Li11Nb12O36 (space group P1); r2SCAN meta-GGA; bulk elastic modulus 111 GPa